First-principles data

compound  functional  computed band gap [eV]
alpha-N2O4  HSE  4.4